Calculated properties

formula & space group & method & remark & enthalpy of formation [eV per atom] \\
\hline
Sc$_{2}$SeTe$_{2}$ & Cm & r2SCAN & doubtful: it includes the strain energy of another functional's geometry & -1.3 \\